Calculated properties

TiN (100), bare, MoOCl4 adsorbed on a full inhibitor layer of butanethiol (bound by BuSH → C4H9S* + ½ H2; 5.6 per nm²), less one molecule per cell,, lateral cell area 1.78 nm², under 10 Pa of gas / transition-state theory on r2SCAN+rVV10 (remark: not checked against measurements; it binds more strongly between the inhibitors; rates may be too high at low temperature; the adsorbed precursor is ionized, so this holds only at about one per cell; the reference layer relaxed to a lower form; with estimated vibrations) / log10 of the equilibrium fractional coverage by the intact molecule, ignoring reactions (400 °C) -3.5
amorphous In-Ga-Zn oxide (In:Ga:Zn = 1:3:2), O atom (bonded to 2 In and 1 Ga; 2.46 Å from the defect) at interstitial H (charge +1; as a hydroxyl; nearest metals Zn at 2.4 Å, Zn at 2.5 Å, In at 2.6 Å, Ga at 2.6 Å and In at 2.7 Å) / LAK on r2SCAN geometries (remark: such values missed their lab check; a learned potential made the glass; the sign means little, as η is near 1) / quadrupole coupling C_Q of ¹⁷O 4.59 MHz
Pca2₁ HfO2 with 3.12% Ca on cation sites, compensated by vacancies on 1.56% of O sites, film orientation (001), biaxial strain -1%, one Hf31CaO63 SQS, switching path: uniform, polar ↔ spacer layer swap / r2SCAN+rVV10 / volume per cation site (at the transition state) 32.83 Å³ / calculated band gap (at the transition state) 4.47 eV
the reaction Mo((CH3)3CNH)(NH3)* → Mo((CH3)3CNH2)(NH2)* on Mo/N-terminated β-Mo2N(001) / harmonic transition-state theory on r2SCAN+rVV10//rev-vdW-DF2 (remark: the same calculation in rev-vdW-DF2 missed its lab check on barriers; the program warned about an electronic state; further bonds break past the saddle) / log10 of the forward rate constant in s⁻¹ (200 °C) 2.6 / log10 of the forward rate constant in s⁻¹ (300 °C) 4.4 / log10 of the forward rate constant in s⁻¹ (400 °C) 5.6 / log10 of the backward rate constant in s⁻¹ (300 °C) 4.2
α-cristobalite SiO2(101) with 4.9 × 10¹⁴ NH2 groups per cm², reaction N-H* + HfCl4 → N-HfCl3* + HCl (first ligand exchange), in-plane supercell area 1.63 nm² / r2SCAN+rVV10 (remark: the surface is metastable, as it has a lower form) / length of the new Hf-N bond in the product 2.06 Å
Σ25 (534)[11-2] symmetric tilt grain boundary in fcc Al / r2SCAN + Landauer transport (remark: this method missed its lab check) / specific resistance 0.376 fΩ m² / mean electron reflection probability 34.4 % / Landauer conductance per area 0.9145 ×10¹⁵ S/m²
amorphous InGaZnO4 generated with a cooling rate of 270 K/ps, O atom (bonded to 3 In and 1 Ga; 3.27 Å from the defect) at interstitial H (charge +1; as a hydroxyl; nearest metals Zn at 2.6 Å, Ga at 2.7 Å, In at 2.7 Å, Zn at 2.7 Å and Zn at 2.8 Å) / HSE06 on r2SCAN geometries (remark: such values missed their lab check; a learned potential made the glass) / quadrupole coupling C_Q of ¹⁷O 2.40 MHz
Si, S-vacancy complex, charge -1, spin 1/2, about Cs symmetry, nucleus: S with 3 Si at 2.31 Å, part of the defect, 3.76 Å from the atom with the most spin / r2SCAN on HSE06 geometries (remark: sensitive to the k-mesh) / quadrupole coupling eQVzz/h of ³³S 23.2 MHz / net spin on the atom (in its Voronoi cell) 0.006 electrons
reaction Ru(C6H6)(chd)* → Ru(chd)* + C6H6* on Ru(0001) precovered with 1.3 chd per nm², 1.59 nm² cell, chd: 1,3-cyclohexadiene / harmonic transition-state theory on optB88-vdW//rev-vdW-DF2 (remark: the same calculation in rev-vdW-DF2 missed its lab check on clean surfaces' barriers; the search may have missed a lower arrangement of the layer; the path may rise further; any barrier to entering the layer is left out; only an estimate, as no saddle converged; may be too fast, as any rise to the separated fragments isn't counted) / log10 of the reaction probability per collision from the gas (300 °C, if the layer doesn't block it) -1.9
gaseous Si(NMe2)2(OH), name: bis(dimethylamido)(hydroxo)silicon / ωB97M-V//ωB97X-D3(BJ) / Si 3p share of the extra electron's orbital in the relaxed anion 40 % / Si 3s share of the extra electron's orbital in the relaxed anion 22 % / N 2p share of the extra electron's orbital in the relaxed anion 21 % / H 1s share of the extra electron's orbital in the relaxed anion 7 % / root-mean-square radius of the extra electron's orbital in the relaxed anion 2.0 Å
Ta(NH3)I4 adsorbed on the N termination of epsilon-TaN(10-11) / optB88-vdW//rev-vdW-DF2 (remark: the same calculation in rev-vdW-DF2 missed its lab check; some starts fell apart, so it may be short-lived) / formation energy (against Ta(s), HI(g), NH3(g) and H2(g)) -9.02 eV
SiF3 on Si-terminated tetragonal MoSi2(112) / rev-vdW-DF2 / net Bader charge on the adsorbate -0.31 e / work function change on adsorption (one adsorbate per 1.24 nm²) 0.56 eV / highest harmonic wavenumber of the adsorbate 896 cm-1